{"formula": "Ca3Cu2Zn2Sb4", "sg": "P-3m1", "case": "neutral Cu vacancy, 44-atom cell", "xc": "TASK", "D(E) averaged from about 0.4 eV below to about 0.4 eV above E_F [states/eV per atom]": 0.090}
{"formula": "LaOs2B2", "sg": "Fddd", "xc": "DFT-r2SCAN", "D(E) averaged from about 0.4 eV below to about 0.4 eV above E_F [states/eV per atom]": 0.412}
{"formula": "tetragonal YIr₄B₄", "sg": "P4₂/n, No. 86", "case": "S_B, 1 in 16", "xc": "SCAN+rVV10", "D(E) averaged from about 0.4 eV below to about 0.4 eV above E_F [states/eV per atom]": 0.293}
{"formula": "HfZrNb2N4", "sg": "P-6m2", "case": "neutral Hf vacancy, 32-atom cell", "xc": "HSE12s", "D(E) averaged from about 0.4 eV below to about 0.4 eV above E_F [states/eV per atom]": 0.261}
{"formula": "orthorhombic Ca₂Au₄Zn₃Ga", "sg": "C222, No. 21", "case": "Ni_Au (site 3 of 3), 1 in 12", "xc": "r²SCAN+rVV10", "D(E) averaged from about 0.4 eV below to about 0.4 eV above E_F [states/eV per atom]": 0.406}
{"formula": "trigonal Mo₃ReS₄Se₄", "sg": "P3m1, No. 156", "case": "I_Se (site 3 of 4), 1 in 12", "xc": "TM", "D(E) averaged from about 0.4 eV below to about 0.4 eV above E_F [states/eV per atom]": 0.456}
{"formula": "tetragonal SrPd₂As₄", "sg": "I4/mmm, No. 139", "xc": "r²SCAN+SOC", "D(E) averaged from about 0.4 eV below to about 0.4 eV above E_F [states/eV per atom]": 0.313}
{"formula": "B20 PtAl", "case": "Cr_Pt, 1 in 32", "xc": "DFT-HSE06", "D(E) averaged from about 0.4 eV below to about 0.4 eV above E_F [states/eV per atom]": 0.132, "spin polarization near E_F [%]": 1.03, "net spin magnetization integrated over the cell [μB]": 4.773, "max. atomic spin moment m_s [μB]": 3.851}